{"compound": "Sc3Te(130) slab", "space_group": "Cmcm", "method": "r²SCAN+rVV10", "surface energy γ [J/m^2]": 1.1}
{"compound": "G-La2Si2O7", "space_group": "P21/c", "system": "(101) surface", "method": "r²SCAN", "surface energy γ [J/m^2]": 1.0}
{"compound": "CaPd2Cu3", "space_group": "P6/mmm", "system": "(21-31) surface", "method": "r²SCAN", "surface energy γ [J/m^2]": 1.4}
{"compound": "Mg8Hg3MoS12", "space_group": "P1", "system": "(010) surface, another cut", "method": "r²SCAN", "remark": "may be polar", "surface energy γ [J/m^2]": 0.5}
{"compound": "NiSiTa(001) slab", "space_group": "Pnma", "system": "NSP calculation", "method": "r²SCAN+rVV10", "surface energy γ [J/m^2]": 3.1}
{"compound": "CuRh2Zr(101) slab", "space_group": "P4/mmm", "method": "r²SCAN", "surface energy γ [J/m^2]": 2.2}
{"compound": "double perovskite AlCa2NbO6(111) slab", "method": "r²SCAN", "surface energy γ [J/m^2]": 1.5}
{"compound": "PbSn(110) slab", "space_group": "F-43m", "method": "r²SCAN+rVV10", "surface energy γ [J/m^2]": 0.6}
{"compound": "HfNZr4(10-10) slab", "space_group": "P6_3/mmc", "method": "r²SCAN", "surface energy γ [J/m^2]": 1.9}
{"compound": "IrMoTa2(211) slab", "space_group": "Fm-3m", "method": "r²SCAN", "surface energy γ [J/m^2]": 2.9}
{"compound": "Cu2Sc5(30-1) slab", "space_group": "C2/c", "method": "r²SCAN", "surface energy γ [J/m^2]": 1.4}
{"compound": "As5La6Se(131) slab", "space_group": "C2/m", "method": "GGA-PBEsol", "surface energy γ [J/m^2]": 0.7}
{"compound": "CuRbSe4(001) slab", "space_group": "P2_12_12_1", "method": "r²SCAN+rVV10", "surface energy γ [J/m^2]": 0.2}
{"compound": "CoNiSb6(10-1) slab", "space_group": "C2/m", "system": "NSP calculation", "method": "r²SCAN+rVV10", "surface energy γ [J/m^2]": 0.8}
{"compound": "La7Cu16ZnO32", "space_group": "P1", "system": "(010) surface", "method": "r²SCAN", "surface energy γ [J/m^2]": 1.2}
{"compound": "AlSc2(21-30) slab", "space_group": "P6_3/mmc", "method": "r²SCAN", "surface energy γ [J/m^2]": 1.4}
{"compound": "La3O6V(110) slab", "space_group": "Cmc2_1", "method": "r²SCAN+U", "surface energy γ [J/m^2]": 0.8}
{"compound": "CuNd2Sn6(061) slab", "space_group": "Cmmm", "method": "r²SCAN", "surface energy γ [J/m^2]": 0.9}
{"compound": "CaGa2Se4(011) slab", "space_group": "Fddd", "method": "r²SCAN", "surface energy γ [J/m^2]": 0.4}
{"compound": "ScSe3Tl3(001) slab", "space_group": "P2_1/m", "method": "r²SCAN", "surface energy γ [J/m^2]": 0.1}
{"compound": "GdPd3(110) slab", "space_group": "Pm-3m", "method": "r²SCAN", "surface energy γ [J/m^2]": 1.6}
{"compound": "Ge5La3(031) slab", "space_group": "Fdd2", "method": "r²SCAN", "surface energy γ [J/m^2]": 0.8}
{"compound": "FeCoP", "space_group": "Pnma", "system": "(101) surface", "method": "r²SCAN", "surface energy γ [J/m^2]": 1.9}
{"compound": "C2Hf3In(10-10) slab", "space_group": "P6_3/mmc", "method": "r²SCAN", "surface energy γ [J/m^2]": 2.0}
{"compound": "CuIn3P2S2(001) slab", "space_group": "P-4m2", "method": "r²SCAN", "remark": "may be polar", "surface energy γ [J/m^2]": 0.9}
{"compound": "AgPt4(110) slab", "space_group": "I4/m", "method": "r²SCAN", "surface energy γ [J/m^2]": 1.8}
{"compound": "Li4Ni3O16Ti5(101) slab", "space_group": "P1", "method": "r²SCAN+U+rVV10", "remark": "may be polar", "surface energy γ [J/m^2]": 1.3}
{"compound": "Mn3FeGe2", "space_group": "Ibam", "system": "(010) surface, no spin", "method": "r²SCAN+rVV10", "surface energy γ [J/m^2]": 1.6}
{"compound": "LiCrMo2O8", "space_group": "P-1", "system": "(10-1) surface", "method": "r²SCAN+U", "surface energy γ [J/m^2]": 0.5}
{"compound": "Fe4Ti2O9", "space_group": "P-3", "system": "(10-13) surface", "method": "r²SCAN", "surface energy γ [J/m^2]": 0.9}
{"compound": "Sb3Se6Y(10-2) slab", "space_group": "P2_1/m", "method": "r²SCAN+rVV10", "surface energy γ [J/m^2]": 0.3}
{"compound": "BeCaN4Si2(100) slab", "space_group": "I-4", "method": "r²SCAN", "surface energy γ [J/m^2]": 1.2}